Simulation summary

FeNiTi4 (space group #123), (101) surface, 11.3 Å thick layer by PET-OMat-S (machine-learned potential) -> surface energy 2.11 J/m2
Co4RuZr5 (space group #123), (110) surface, 9.0 Å thick layer by r2SCAN+rVV10 (remark: doubtful: it includes the strain energy of another functional's geometry) -> surface energy 2.27 J/m2
BiS2Sc (space group #15), (010) surface, 3.6 Å thick layer by DFT (r2SCAN) -> surface energy 0.57 J/m2
AlY (space group #221), (110) surface, 15.1 Å thick layer by DFT (r2SCAN) (remark: doubtful: it includes the strain energy of another functional's geometry) -> surface energy 1.13 J/m2